monoclinic Cs₂K₃LiF₆ (space group C2, no. 5) | DFT (r2SCAN) | average of the 5 shortest interatomic distances from the K site 2.545 angstrom